First-principles data

Calculations on Pb2SnTiO6 (R3m) with SCAN (remark: doubtful: it includes the strain energy of another functional's geometry) yield an energy relative to the P4/mmm structure of -24.97 meV/atom.
Calculations on cubic TiZrBa2O6 (Fm-3m) with DFT (PBEsol) (remark: doubtful: it includes the strain energy of another functional's geometry) yield an energy relative to the P4/mmm structure of -12.45 meV/atom.
Calculations on tetragonal TiPbSr2O6 (P4mm) with LAK (remark: doubtful: it includes the strain energy of another functional's geometry) yield an energy relative to the P4/mmm structure of -2.99 meV/atom.
With PET-OMat-S (machine-learned potential), we obtain for Sr2HfMnO6 (P4/mmm) (started as Pmmm) an energy relative to the P4/mmm structure of -0.15 meV/atom.
Calculations on cubic GaSb (Pa-3) with rev-vdW-DF2 (remark: doubtful: it includes the strain energy of another functional's geometry) yield an energy relative to the P4/mmm structure of -165.5 meV/atom.
Calculations on orthorhombic Ti2LaNaO6 (Imm2) with LAK (remark: doubtful: it includes the strain energy of another functional's geometry) yield an energy relative to the P4/mmm structure of 5.58 meV/atom.
Calculations on rhombohedral HfZrCa2O6 (R3m) with MACE-MPA-0 (machine-learned potential) yield an energy relative to the P4/mmm structure of -51.93 meV/atom.
With PET-OMat-S (machine-learned potential), we obtain for cubic PdNi (Pm-3m) an energy relative to the P4/mmm structure of 40.88 meV/atom.
With r2SCAN meta-GGA, we obtain for AlIn (Pm-3m) (remark: doubtful) an energy relative to the P4/mmm structure of 55.72 meV/atom.
Calculations on rhombohedral PtNi (R-3m) with EAM (force field) yield an energy relative to the P4/mmm structure of 38.63 meV/atom.
With rev-vdW-DF2, we obtain for cubic AgNi (Pm-3m) (remark: doubtful: it includes the strain energy of another functional's geometry) an energy relative to the P4/mmm structure of 19.15 meV/atom.
With DFT (PBEsol), we obtain for cubic TiSnBa2O6 (Fm-3m) (remark: doubtful: it includes the strain energy of another functional's geometry) an energy relative to the P4/mmm structure of -13.43 meV/atom.
Calculations on tetragonal TiSnSr2O6 (I4/m) with DFT (PBEsol) yield an energy relative to the P4/mmm structure of -25.39 meV/atom.
With MACE-MPA-0+D3(BJ) (machine-learned potential), we obtain for orthorhombic Sn2SrCaO6 (Amm2) an energy relative to the P4/mmm structure of -9.07 meV/atom.
Calculations on tetragonal NbZrBa2O6 (P4/mmm) (initial structure: P4mm) with MACE-MPA-0 (machine-learned potential) yield an energy relative to the P4/mmm structure of 0.00 meV/atom.
Calculations on tetragonal BiNaS2 (I41/amd) with DFT (PBE) (remark: doubtful: it includes the strain energy of another functional's geometry) yield an energy relative to the P4/mmm structure of -71.55 meV/atom.
Calculations on rhombohedral ZnAg (R-3m) with WC (remark: doubtful: it includes the strain energy of another functional's geometry) yield an energy relative to the P4/mmm structure of 17.97 meV/atom.
With DFT (PBEsol), we obtain for orthorhombic InAu (Cmmm) (remark: doubtful: it includes the strain energy of another functional's geometry) an energy relative to the P4/mmm structure of -11.41 meV/atom.
With DFT (PBE), we obtain for Sr2ZrNbO6 (I4/m) (remark: doubtful: it includes the strain energy of another functional's geometry) an energy relative to the P4/mmm structure of -15.68 meV/atom.
With SCAN, we obtain for Pb2SnHfO6 (R3m) (remark: doubtful: it includes the strain energy of another functional's geometry) an energy relative to the P4/mmm structure of -40.62 meV/atom.
Calculations on cubic ZnMg3O4 (Pm-3m) with DFT (PBEsol) yield an energy relative to the P4/mmm structure of -2.51 meV/atom.
Calculations on rhombohedral BiNaTe2 (R-3m) with LAK (remark: doubtful: it includes the strain energy of another functional's geometry) yield an energy relative to the P4/mmm structure of -119.4 meV/atom.
With DFT (PBEsol), we obtain for orthorhombic Hf2SrPbO6 (Pmm2) an energy relative to the P4/mmm structure of -19.14 meV/atom.
With DFT (PBE), we obtain for monoclinic ZrCe3O8 (C2/c) (remark: doubtful: it includes the strain energy of another functional's geometry) an energy relative to the P4/mmm structure of -11.92 meV/atom.